DFT results

r2SCAN+SOC predicts that LaFeSi3 (Fmm2) has a density of states within about 0.4 eV of the Fermi level of 0.438 states/eV per atom.
PBEsol gives CuPt-type AgPd a density of states within about 0.4 eV of the Fermi level of 0.511 states/eV per atom.
HSE06 predicts that Mn3Co4Ru2Bi3 (Imm2) has a density of states within about 0.4 eV of the Fermi level of 0.410 states/eV per atom, a spin polarisation near the Fermi level of 3.92 %, a largest spin moment on one atom of 4.168 μB and an energy of mixing from MnRu2Bi and MnCo2Bi in the Fm-3m structure of -12.85 meV/atom.
BLYP gives orthorhombic SnNi5 (#65) a density of states within about 0.4 eV of the Fermi level of 1.373 states/eV per atom, a spin polarisation near the Fermi level of -14.42 % and a largest spin moment on one atom of 0.144 μB.
HSE12s gives cubic GaP2 (#205) (remark: doubtful) a density of states within about 0.4 eV of the Fermi level of 0.359 states/eV per atom.
r2SCAN gives MnCu (P4/mmm) a density of states within about 0.4 eV of the Fermi level of 0.406 states/eV per atom and a largest spin moment on one atom of 3.921 μB.
PBEsol gives trigonal AlGa5PN5 (#156) a density of states within about 0.4 eV of the Fermi level of 0.066 states/eV per atom, a shear modulus (Hill average) of 80.47 GPa, a Young's modulus (Hill average) of 206.5 GPa, an elastic constant C11 of 268.9 GPa, an elastic constant C12 of 110.4 GPa and an elastic constant C13 of 90.84 GPa.
rVV10 gives hexagonal Ni6ZrP4 (#187) a density of states within about 0.4 eV of the Fermi level of 0.650 states/eV per atom.
r2SCAN+D3(BJ) predicts that monoclinic yttrium monochloride (#12) has a density of states within about 0.4 eV of the Fermi level of 1.110 states/eV per atom.
PBEsol predicts that orthorhombic VNb4Ge (#38) has a density of states within about 0.4 eV of the Fermi level of 0.958 states/eV per atom and a highest zone-centre vibration of the computed cell of 260.0 cm⁻¹.
SOGGA gives monoclinic Bi2PtPdSr2 (#7) a density of states within about 0.4 eV of the Fermi level of 0.441 states/eV per atom.
HSEsol predicts that orthorhombic CrV2Nb3 (#65) has a density of states within about 0.4 eV of the Fermi level of 0.877 states/eV per atom and a highest zone-centre vibration of the computed cell of 288.9 cm⁻¹.
r2SCAN gives triclinic Bi4AlIn4Sb (#1) a density of states within about 0.4 eV of the Fermi level of 0.063 states/eV per atom and an energy of mixing from In4AlSb5 and In4AlBi5 in the I-4 structure of 1.585 meV/atom.
PBEsol predicts that Ru2AlSn (P4/mmm) has a density of states within about 0.4 eV of the Fermi level of 0.506 states/eV per atom, a shear modulus (Hill average) of 113.0 GPa, a Young's modulus (Hill average) of 288.4 GPa, a highest zone-centre vibration of the computed cell of 285.0 cm⁻¹, an energy of mixing from RuAl and RuSn in the Pm-3m structure of 0.533 meV/atom and a Poisson's ratio (Hill average) of 0.276.
PBEsol predicts that monoclinic Ta3GeAs5 (#5) has a density of states within about 0.4 eV of the Fermi level of 0.495 states/eV per atom, a shear modulus (Hill average) of 59.27 GPa, a Young's modulus (Hill average) of 158.0 GPa, a highest zone-centre vibration of the computed cell of 223.5 cm⁻¹, an energy of mixing from TaGe2 and TaAs2 in the P6222 structure of 11.85 meV/atom and a Poisson's ratio (Hill average) of 0.333.
r2SCAN+rVV10 predicts that orthorhombic RhCo4Ta3 (#65) has a density of states within about 0.4 eV of the Fermi level of 0.906 states/eV per atom.